a-Al–Ti–Hf–O (21 at.% Al, 10.7 at.% Ti, 5.2 at.% Hf and 63.2 at.% O); r2SCAN+rVV10 (remark: a learned potential made the glass); harmonic heat capacity (500 K) 0.710 J/(g K); harmonic heat capacity (600 K) 0.743 J/(g K)
a-Hf–Zr–O–N (31 at.% Hf, 3.1 at.% Zr, 61.3 at.% O and 4.6 at.% N); r2SCAN+rVV10 (remark: a learned potential made the glass); harmonic heat capacity (500 K) 0.324 J/(g K); harmonic heat capacity (600 K) 0.335 J/(g K)
a-Zr–Si–La–O (18.6 at.% Zr, 12.5 at.% Si, 2.7 at.% La and 66.2 at.% O); r2SCAN+rVV10 (remark: a learned potential made the glass); harmonic heat capacity (500 K) 0.614 J/(g K); harmonic heat capacity (600 K) 0.641 J/(g K)
amorphous C50Si33N17 at 2.460 g/cm³; r2SCAN+rVV10 (remark: a learned potential made the glass); harmonic heat capacity (100 K) 0.181 J/(g K); harmonic heat capacity (150 K) 0.351 J/(g K); harmonic heat capacity (200 K) 0.511 J/(g K); harmonic heat capacity (250 K) 0.651 J/(g K); harmonic heat capacity (300 K) 0.768 J/(g K); harmonic heat capacity (400 K) 0.946 J/(g K)
amorphous Al44B31Ca17Si8 oxide; r2SCAN+rVV10 (remark: a learned potential made the glass); harmonic heat capacity (500 K) 1.02 J/(g K); harmonic heat capacity (600 K) 1.09 J/(g K)
a-Ge5Te2Se3; r2SCAN+rVV10 (remark: a learned potential made the glass); harmonic heat capacity (500 K) 0.287 J/(g K); harmonic heat capacity (600 K) 0.288 J/(g K)
a-SiCOH (atomic ratio Si:C:O:H = 56:31:6:7, mass density 2.171 g cm⁻³); r2SCAN+rVV10 (remark: a learned potential made the glass); harmonic heat capacity (500 K) 0.992 J/(g K); harmonic heat capacity (600 K) 1.05 J/(g K)
amorphous As46Se54; r2SCAN+rVV10 (remark: a learned potential made the glass); harmonic heat capacity (100 K) 0.225 J/(g K); harmonic heat capacity (150 K) 0.269 J/(g K); harmonic heat capacity (200 K) 0.290 J/(g K); harmonic heat capacity (250 K) 0.301 J/(g K); harmonic heat capacity (300 K) 0.307 J/(g K); harmonic heat capacity (400 K) 0.314 J/(g K)
a-Si–Bi–Pb–O (15.3 at.% Si, 12.9 at.% Bi, 11 at.% Pb and 60.9 at.% O); r2SCAN+rVV10 (remark: a learned potential made the glass); harmonic heat capacity (100 K) 0.150 J/(g K); harmonic heat capacity (150 K) 0.200 J/(g K); harmonic heat capacity (200 K) 0.237 J/(g K); harmonic heat capacity (250 K) 0.266 J/(g K); harmonic heat capacity (300 K) 0.289 J/(g K); harmonic heat capacity (400 K) 0.321 J/(g K)
amorphous Y54Si27Ti12Hf7 oxide; r2SCAN+rVV10 (remark: a learned potential made the glass); harmonic heat capacity (100 K) 0.197 J/(g K); harmonic heat capacity (150 K) 0.301 J/(g K); harmonic heat capacity (200 K) 0.381 J/(g K); harmonic heat capacity (250 K) 0.441 J/(g K); harmonic heat capacity (300 K) 0.487 J/(g K); harmonic heat capacity (400 K) 0.548 J/(g K)
a-Al–Si–O (32.6 at.% Al, 6.2 at.% Si and 61.2 at.% O); r2SCAN+rVV10 (remark: a learned potential made the glass); harmonic heat capacity (100 K) 0.226 J/(g K); harmonic heat capacity (150 K) 0.396 J/(g K); harmonic heat capacity (200 K) 0.548 J/(g K); harmonic heat capacity (250 K) 0.674 J/(g K); harmonic heat capacity (300 K) 0.775 J/(g K); harmonic heat capacity (400 K) 0.918 J/(g K)
a-B–Si–O (21 at.% B, 15.8 at.% Si and 63.2 at.% O); r2SCAN+rVV10 (remark: a learned potential made the glass); harmonic heat capacity (100 K) 0.306 J/(g K); harmonic heat capacity (150 K) 0.455 J/(g K); harmonic heat capacity (200 K) 0.587 J/(g K); harmonic heat capacity (250 K) 0.704 J/(g K); harmonic heat capacity (300 K) 0.805 J/(g K); harmonic heat capacity (400 K) 0.970 J/(g K)
a-Si–Al–P–O (16.7 at.% Si, 10.9 at.% Al, 6.5 at.% P and 65.9 at.% O); r2SCAN+rVV10 (remark: a learned potential made the glass); harmonic heat capacity (100 K) 0.265 J/(g K); harmonic heat capacity (150 K) 0.417 J/(g K); harmonic heat capacity (200 K) 0.547 J/(g K); harmonic heat capacity (250 K) 0.655 J/(g K); harmonic heat capacity (300 K) 0.745 J/(g K); harmonic heat capacity (400 K) 0.881 J/(g K)
a-Hf–La–O–N (23 at.% Hf, 16 at.% La, 43.3 at.% O and 17.7 at.% N); r2SCAN+rVV10 (remark: a learned potential made the glass); harmonic heat capacity (500 K) 0.313 J/(g K); harmonic heat capacity (600 K) 0.322 J/(g K)
a-In–Ge–Sn–Si–O (15.4 at.% In, 7.9 at.% Ge, 6.8 at.% Sn, 5.7 at.% Si and 64.1 at.% O); r2SCAN+rVV10 (remark: a learned potential made the glass); harmonic heat capacity (500 K) 0.501 J/(g K); harmonic heat capacity (600 K) 0.520 J/(g K)
a-GeTeSe (atomic ratio Ge:Te:Se = 25:40:35); r2SCAN+rVV10 (remark: a learned potential made the glass); harmonic heat capacity (500 K) 0.253 J/(g K); harmonic heat capacity (600 K) 0.255 J/(g K)
amorphous Ge32Se25Te24S19; r2SCAN+rVV10 (remark: a learned potential made the glass); harmonic heat capacity (100 K) 0.207 J/(g K); harmonic heat capacity (150 K) 0.250 J/(g K); harmonic heat capacity (200 K) 0.272 J/(g K); harmonic heat capacity (250 K) 0.285 J/(g K); harmonic heat capacity (300 K) 0.293 J/(g K); harmonic heat capacity (400 K) 0.301 J/(g K)
amorphous Hf55Ta27Si18 oxide; r2SCAN+rVV10 (remark: a learned potential made the glass); harmonic heat capacity (500 K) 0.364 J/(g K); harmonic heat capacity (600 K) 0.379 J/(g K)
a-Al–Si–Y–O (21.4 at.% Al, 12.4 at.% Si, 3.8 at.% Y and 62.5 at.% O); r2SCAN+rVV10 (remark: a learned potential made the glass); harmonic heat capacity (100 K) 0.235 J/(g K); harmonic heat capacity (150 K) 0.384 J/(g K); harmonic heat capacity (200 K) 0.512 J/(g K); harmonic heat capacity (250 K) 0.618 J/(g K); harmonic heat capacity (300 K) 0.703 J/(g K); harmonic heat capacity (400 K) 0.825 J/(g K)
amorphous In50Sn28Al16Zn6 oxide; r2SCAN+rVV10 (remark: a learned potential made the glass); harmonic heat capacity (100 K) 0.169 J/(g K); harmonic heat capacity (150 K) 0.250 J/(g K); harmonic heat capacity (200 K) 0.313 J/(g K); harmonic heat capacity (250 K) 0.361 J/(g K); harmonic heat capacity (300 K) 0.396 J/(g K); harmonic heat capacity (400 K) 0.441 J/(g K)
a-Si–Y–B–O–N (30.2 at.% Si, 7.1 at.% Y, 2 at.% B, 34.7 at.% O and 26.1 at.% N); r2SCAN+rVV10 (remark: a learned potential made the glass); harmonic heat capacity (500 K) 0.818 J/(g K); harmonic heat capacity (600 K) 0.871 J/(g K)
a-BC:H (40 at.% B, 55 at.% C and 5 at.% H, mass density 2.944 g cm⁻³); r2SCAN+rVV10 (remark: a learned potential made the glass; the glass is under strong stress); harmonic heat capacity (100 K) 0.0949 J/(g K); harmonic heat capacity (150 K) 0.249 J/(g K); harmonic heat capacity (200 K) 0.441 J/(g K); harmonic heat capacity (250 K) 0.644 J/(g K); harmonic heat capacity (300 K) 0.841 J/(g K); harmonic heat capacity (400 K) 1.18 J/(g K)
a-Si–Mg–O–N (30.3 at.% Si, 13.6 at.% Mg, 20.2 at.% O and 35.9 at.% N); r2SCAN+rVV10 (remark: a learned potential made the glass); harmonic heat capacity (100 K) 0.216 J/(g K); harmonic heat capacity (150 K) 0.382 J/(g K); harmonic heat capacity (200 K) 0.527 J/(g K); harmonic heat capacity (250 K) 0.650 J/(g K); harmonic heat capacity (300 K) 0.751 J/(g K); harmonic heat capacity (400 K) 0.898 J/(g K)
a-BCN (atomic ratio B:C:N = 29:65:6, mass density 2.743 g cm⁻³); r2SCAN+rVV10 (remark: a learned potential made the glass); harmonic heat capacity (500 K) 1.36 J/(g K); harmonic heat capacity (600 K) 1.53 J/(g K)
a-Zr–Hf–La–O–N (29 at.% Zr, 3.5 at.% Hf, 2.1 at.% La, 60.2 at.% O and 5.2 at.% N); r2SCAN+rVV10 (remark: a learned potential made the glass); harmonic heat capacity (500 K) 0.488 J/(g K); harmonic heat capacity (600 K) 0.503 J/(g K)
amorphous B48N39C8H5 at 3.013 g/cm³; r2SCAN+rVV10 (remark: a learned potential made the glass; the glass is under strong stress); harmonic heat capacity (500 K) 1.35 J/(g K); harmonic heat capacity (600 K) 1.52 J/(g K)
a-InGeSbSe (atomic ratio In:Ge:Sb:Se = 20:6:21:53); r2SCAN+rVV10 (remark: a learned potential made the glass); harmonic heat capacity (500 K) 0.260 J/(g K); harmonic heat capacity (600 K) 0.261 J/(g K)
amorphous Co83B17; r²SCAN (remark: a learned potential made the glass; some cells are partly ordered); harmonic heat capacity (500 K) 0.466 J/(g K); harmonic heat capacity (600 K) 0.473 J/(g K)
amorphous Ta56Nb30Bi14 oxide; r2SCAN+rVV10 (remark: a learned potential made the glass); harmonic heat capacity (500 K) 0.378 J/(g K); harmonic heat capacity (600 K) 0.391 J/(g K)
a-Hf–Zr–Al–Nb–O (16.8 at.% Hf, 9 at.% Zr, 4.4 at.% Al, 3.4 at.% Nb and 66.5 at.% O); r2SCAN+rVV10 (remark: a learned potential made the glass); harmonic heat capacity (500 K) 0.415 J/(g K); harmonic heat capacity (600 K) 0.430 J/(g K)
NiTaP metallic glass (atomic ratio Ni:Ta:P = 56:28:16); r²SCAN (remark: a learned potential made the glass); harmonic heat capacity (100 K) 0.161 J/(g K); harmonic heat capacity (150 K) 0.209 J/(g K); harmonic heat capacity (200 K) 0.235 J/(g K); harmonic heat capacity (250 K) 0.249 J/(g K); harmonic heat capacity (300 K) 0.258 J/(g K); harmonic heat capacity (400 K) 0.268 J/(g K)
amorphous C60B40 at 2.356 g/cm³; r2SCAN+rVV10 (remark: a learned potential made the glass); harmonic heat capacity (500 K) 1.47 J/(g K); harmonic heat capacity (600 K) 1.63 J/(g K)